| formula | space group | system | theory | γ_surf [J m⁻²] |
|---|---|---|---|---|
| rhombohedral CdZn3S4(11-20) surface | R3m, no. 160 | 9.6 Å film | r2SCAN+D3(BJ) | 0.60 |
| Zr4NiZn3 | P4/mmm | (110) surface, 9.2 Å film | PBEsol | 1.81 |